DFT results

According to r2SCAN, an O atom (bonded to 1 Ga and 2 Zn; to 1 Ga and 3 Zn without the defect; 3.81 Å from the defect) at an O vacancy (charge +2; the missing O was bonded to 3 Ga; nearest metals Ga at 2.0 Å, Ga at 2.1 Å, Ga at 2.2 Å, Zn at 2.7 Å and Zn at 3.1 Å) in amorphous In-Ga-Zn oxide (In:Ga:Zn = 1:2:1) (remark: not checked against measurements; a learned potential made the glass; without the cell's charged background, about 0.2 eV higher per unit of positive charge; with the core hole its sign may differ) has an O 1s binding energy shift in the initial-state approximation, relative to the O mean in the pristine film of -0.67 eV and an initial-state O 1s core-level binding energy shift relative to the same atom in the defect-free structure of -0.29 eV.
At the r2SCAN level, an O atom (bonded to 2 In and 1 Ga; to 3 In and 1 Ga without the defect; 3.64 Å from the defect) at an O vacancy (charge 0; the missing O was bonded to 3 In; nearest metals In at 1.3 Å, In at 1.9 Å, In at 2.6 Å, In at 3.6 Å and Zn at 3.8 Å) in amorphous In-Ga-Zn-O (In:Ga:Zn = 3:1:2) (remark: not checked against measurements; a learned potential made the glass; with the core hole its sign may differ) shows an O 1s binding energy shift in the initial-state approximation, relative to the O mean in the pristine film of -0.10 eV and an initial-state O 1s core-level binding energy shift relative to the same atom in the defect-free structure of 0.10 eV.
According to r2SCAN, an O atom (bonded to 1 Ga and 3 Zn; to 1 Ga and 2 Zn without the defect; 3.73 Å from the defect) at an O vacancy holding two H (charge 0; as two H on metals; the missing O was bonded to 1 In, 1 Ga and 2 Zn; nearest metals Ga at 1.9 Å, Zn at 2.1 Å, Zn at 3.1 Å, In at 3.3 Å and In at 3.4 Å) in amorphous phase of InGaZnO4 (270 K/ps quench) (remark: not checked against measurements; a learned potential made the glass; includes a lasting rearrangement of the glass; with the core hole its sign may differ) has an O 1s binding energy shift in the initial-state approximation, relative to the O mean in the pristine film of 0.07 eV and an initial-state O 1s core-level binding energy shift relative to the same atom in the defect-free structure of 0.32 eV.
At the r2SCAN level, an O atom (bonded to 2 In and 2 Ga; 3.40 Å from the defect) at interstitial H (charge +1; as a hydroxyl; nearest metals In at 2.7 Å, Ga at 2.7 Å, In at 2.7 Å, In at 2.8 Å and In at 2.9 Å) in amorphous In-Ga-Zn-O (In:Ga:Zn = 4:1:1) (remark: not checked against measurements; a learned potential made the glass; without the cell's charged background, about 0.2 eV higher per unit of positive charge; with the core hole its sign may differ) shows an O 1s binding energy shift in the initial-state approximation, relative to the O mean in the pristine film of -0.05 eV and an initial-state O 1s core-level binding energy shift relative to the same atom in the defect-free structure of 0.06 eV.
According to r2SCAN, an O atom (bonded to 3 Ga; 2.41 Å from the defect) at interstitial H (charge -1; as a hydroxyl; nearest metals Ga at 2.4 Å, Ga at 2.4 Å, Ga at 2.8 Å, Ga at 3.0 Å and Ga at 3.3 Å) in amorphous Ga2O3 (remark: not checked against measurements; a learned potential made the glass; metals trap two of the electrons, and in HSE06 such forms are almost never as stable as charge +1; includes a lasting rearrangement of the glass; without the cell's charged background, about 0.2 eV higher per unit of positive charge; with the core hole its sign may differ) has an O 1s binding energy shift in the initial-state approximation, relative to the O mean in the pristine film of 0.05 eV and an initial-state O 1s core-level binding energy shift relative to the same atom in the defect-free structure of -0.30 eV.
At the r2SCAN level, an O atom (bonded to 2 Ga and 1 Zn; 2.64 Å from the defect) at interstitial H (charge +1; as a hydroxyl; nearest metals Zn at 2.4 Å, Zn at 2.5 Å, Ga at 2.6 Å, Zn at 2.7 Å and In at 2.7 Å) in amorphous In-Ga-Zn-O (In:Ga:Zn = 1:3:2) (remark: not checked against measurements; a learned potential made the glass; without the cell's charged background, about 0.2 eV higher per unit of positive charge; with the core hole its sign may differ) shows an O 1s binding energy shift in the initial-state approximation, relative to the O mean in the pristine film of -0.07 eV and an initial-state O 1s core-level binding energy shift relative to the same atom in the defect-free structure of 0.20 eV.
At the r2SCAN level, an O atom (bonded to 1 In, 1 Ga and 1 Zn; 3.12 Å from the defect) at an O vacancy holding one H (charge +1; as H on metal; the missing O was bonded to 1 In and 3 Zn; nearest metals Zn at 1.9 Å, Zn at 1.9 Å, Zn at 1.9 Å, In at 2.4 Å and Zn at 3.4 Å) in amorphous In-Ga-Zn-O (In:Ga:Zn = 1:1:4) (remark: not checked against measurements; a learned potential made the glass; without the cell's charged background, about 0.2 eV higher per unit of positive charge; with the core hole its sign may differ) shows an O 1s binding energy shift in the initial-state approximation, relative to the O mean in the pristine film of 0.04 eV and an initial-state O 1s core-level binding energy shift relative to the same atom in the defect-free structure of 0.07 eV.
According to r2SCAN, an O atom (neighbours In at 2.13 Å (which has 6 O), In at 2.17 Å (5 O), In at 2.18 Å (5 O), In at 2.24 Å (5 O)) in amorphous In-Zn oxide (In:Zn = 2:1) (defect-free, quenched sample 2) (remark: not checked against measurements; a learned potential made the glass) has an O 1s binding energy shift in the initial-state approximation, relative to the O mean in the pristine film of -0.10 eV.
At the r2SCAN level, an O atom (bonded to 1 In, 1 Ga and 2 Zn; 3.29 Å from the defect) at an O vacancy holding one H (charge -1; as H on metal; the missing O was bonded to 1 In, 1 Ga and 2 Zn; nearest metals Zn at 1.9 Å, Ga at 1.9 Å, In at 2.2 Å, Zn at 2.3 Å and Zn at 3.4 Å) in amorphous In-Ga-Zn-O (In:Ga:Zn = 5:1:6) (remark: not checked against measurements; a learned potential made the glass; it may ionize in a larger cell; metals trap two of the electrons, and in HSE06 such forms are almost never as stable as charge +1; without the cell's charged background, about 0.2 eV higher per unit of positive charge; with the core hole its sign may differ) shows an O 1s binding energy shift in the initial-state approximation, relative to the O mean in the pristine film of 0.22 eV and an initial-state O 1s core-level binding energy shift relative to the same atom in the defect-free structure of 0.15 eV.
According to r2SCAN, an O atom (bonded to 2 Ga and 2 Zn; 3.71 Å from the defect) at interstitial H (charge -1; as H on metal; nearest metals Zn at 1.7 Å, Zn at 1.8 Å, In at 2.1 Å, In at 3.1 Å and In at 3.3 Å) in amorphous In-Ga-Zn oxide (In:Ga:Zn = 2:1:1) (remark: not checked against measurements; a learned potential made the glass; usually not the lowest form at this charge; without the cell's charged background, about 0.2 eV higher per unit of positive charge; with the core hole its sign may differ) has an O 1s binding energy shift in the initial-state approximation, relative to the O mean in the pristine film of 0.47 eV and an initial-state O 1s core-level binding energy shift relative to the same atom in the defect-free structure of 0.05 eV.
At the r2SCAN level, an O atom (bonded to 2 In and 1 Ga; to 3 In and 1 Ga without the defect; 2.95 Å from the defect) at an O vacancy (charge +2; the missing O was bonded to 2 In and 1 Ga; nearest metals In at 2.4 Å, In at 2.5 Å, Ga at 3.0 Å, In at 3.2 Å and Ga at 3.4 Å) in amorphous In-Ga oxide (In:Ga = 3:1) (remark: not checked against measurements; a learned potential made the glass; without the cell's charged background, about 0.2 eV higher per unit of positive charge; with the core hole its sign may differ) shows an O 1s binding energy shift in the initial-state approximation, relative to the O mean in the pristine film of 0.31 eV and an initial-state O 1s core-level binding energy shift relative to the same atom in the defect-free structure of 0.09 eV.
At the r2SCAN level, an O atom (bonded to 3 In and 1 Zn; 2.97 Å from the defect) at interstitial H (charge -1; as a hydroxyl; nearest metals Zn at 2.3 Å, Zn at 2.5 Å, Zn at 2.7 Å, In at 2.7 Å and In at 2.8 Å) in amorphous In-Ga-Zn-O (In:Ga:Zn = 4:2:3) (remark: not checked against measurements; a learned potential made the glass; it may ionize in a larger cell; metals trap two of the electrons, and in HSE06 such forms are almost never as stable as charge +1; without the cell's charged background, about 0.2 eV higher per unit of positive charge; with the core hole its sign may differ) shows an O 1s binding energy shift in the initial-state approximation, relative to the O mean in the pristine film of 0.34 eV and an initial-state O 1s core-level binding energy shift relative to the same atom in the defect-free structure of -0.03 eV.